Simulation summary

When N substituting for C (site 4 of 8) in TiSi$_7$C$_8$ in P3m1 (12.5% N substitution) is calculated with B3PW91, the theoretical largest gap near E$_F$ is 0.452 eV and the theoretical HOMO-LUMO energy gap ΔE$_{HL}$ is 0.000 eV.